Computed values

At the LAK level, O interstitial in an W(110)-electroded amorphous Al₂O₃ stack (interface 1, 3.5 Å on the electrode side, density per area 8.8×10¹³ cm⁻²) (remark: one site in one model; not checked against measurements) shows an E_f at the electrode's EF (O₂ molecule reference) of 0.74 eV.
At the transition-state theory on rev-vdW-DF2//r2SCAN+rVV10 (no better than guessing on published processes) level, the initial uptake of dichlorobis(cyclopentadienyl)hafnium after the inhibitor acetylacetone (enol) (100 Pa; a full layer wherever it stays) on clean Cu(111) vs. amorphous SiO₂ with 4.1 OH/nm² (partial pressure of the precursor: 10 Pa) (remark: this method missed its lab check on sticking probabilities; first steps on ideal surfaces, not a film's selectivity; one patch of a glass that a learned potential made; the limits are for a further step that takes 1 s or no time; the reference surface relaxed to a lower form; the slab has a lower form; this approach missed its lab check on selectivity; uptake on Cu(111) may be too low; uptake on SiO2 may be too low) shows a lower limit of log10 of the uptake-rate ratio Cu(111)/SiO₂ at 150 °C of -6.3, a lower limit of log10 of the uptake-rate ratio Cu(111)/SiO₂ at 250 °C of -6.2, a lower limit of log10 of the uptake-rate ratio Cu(111)/SiO₂ at 350 °C of -4.9, a maximum log10 ratio of uptake rates, Cu(111) over SiO₂, at 150 °C (upper bound) of 0.6, a maximum log10 ratio of uptake rates, Cu(111) over SiO₂, at 250 °C (upper bound) of 0.8 and a maximum log10 ratio of uptake rates, Cu(111) over SiO₂, at 350 °C (upper bound) of 1.0.
According to r2SCAN on r2SCAN+rVV10 geometries, a C atom (bonded to 3 H and C; C-C 1.52 Å) of intact adsorbed acetylacetone (enol) on pristine β-Si₃N₄(0001) (surface coverage 0.67 nm⁻²) (remark: the surface is metastable, as it has a lower form; at best metastable, as a reacted form is lower) has a ground-state q_Bader(C) of 0.00 e, a Bader charge on core-ionised C, counting the hole's positive charge of -1.11 e and a Bader electrons gained by the adsorbate upon core-hole creation (overestimates the charge transfer) of 0.26.
According to LAK on r2SCAN geometries, Ga-doped Si (Fd-3m, 7.7×10²⁰ cm⁻³, 1.56 at.% substitutional Ga) (regularly spaced neutral dopants, constrained to the pristine r2SCAN cell, no SO coupling) (remark: not checked against measurements) has a VBM energy of the doped crystal relative to the pristine VBM, after alignment at the host cores of 0.140 eV, a fraction of spectral weight preserved at the valence band edge of 93 %, a Ga contribution to the valence band maximum of 5.9 %, a doping-induced conduction band edge shift (aligned at the host cores) of 0.062 eV, a band-unfolding weight of the CBM state of 99 % and a fraction of the conduction band edge state on gallium of 1.2 %.
At the r2SCAN level, an O atom (bonded to 3 In at 2.09 to 2.12 Å) in In₂O₃ in the amorphous state (non-defective cell, melt-quench realization 3) (remark: such values missed their lab check; a learned potential made the glass) shows a ¹⁷O quadrupolar coupling constant C_Q of 4.08 MHz and a ηQ of 0.58.
According to ωB97X-D3(BJ), gaseous SeH(SH)⁺ (doublet, cation of: hydrido(sulfanyl)selenium) has a q_Hirshfeld(Se) of 0.46 e, a charge from Hirshfeld population analysis on the lone H bound to the central Se of 0.13 e, a net charge on the sulfhydryl group from Hirshfeld population analysis of 0.42 e, a Hirshfeld Nα − Nβ for the Se atom of 0.56, a Hirshfeld spin density on the terminal H of the central Se atom of 0.01 and a Hirshfeld spin population on the sulfanyl ligand of 0.43.
At the HSE06//r2SCAN+rVV10 level, the removal of one surface atom as SiF4(g) on initially bare, fully dehydroxylated (siloxane-bridged) α-quartz SiO₂(0001) after loss of 4.9 O/nm² and uptake of 2 F per O lost (simulation cell with a 1.44 nm² cross-section parallel to the surface) (remark: not checked against measurements; a rebuilt layer, which a real surface needn't reach; an upper bound) shows a removal energy at the easiest site found, with any ligands taken from the surface of 5.58 eV.
At the RPBE//rev-vdW-DF2 level, *CH₃C(CH₂)NCH → *CH₃C(CH)NCH + *H on CoSi₂(111) (Si-terminated) shows an Ea from the adsorbed reactant of 0.65 eV.